Simulation summary

When a pair of Hg_Mg and Mg_Hg antisite defects in Mg2HgS3 in #43 (charge: 0) is calculated with DFT-r2SCAN, the formation energy of a pair of neighbouring anti-site defects is 0.02 eV.
When RaGa2I6 in #146 is calculated with r2SCAN+rVV10, the theoretical smallest valence-to-conduction band separation at the same k-point is 3.02 eV and the theoretical fundamental gap including spin–orbit effects is 2.84 eV.
We ran r2SCAN+rVV10 with HSE06 band edges on a F-for-Se substitution (F_Se) in ordered Mg0.5Zn0.5Se in #31 (site 2a: 0 0.87 0.24) and found that its N_unpaired (q = +1) is 0.00, its N_unpaired (q = 0) is 1 and its N_unpaired (q = -1) is 0.00.
When YZn12(110) in #139 (outermost layer a half layer of Zn, subsurface 2 Zn and 2 Zn) is calculated with DFT-r2SCAN, the surface relaxation Δz of the outer Zn atoms (relative to the slab center, outward positive) is -0.05 Å.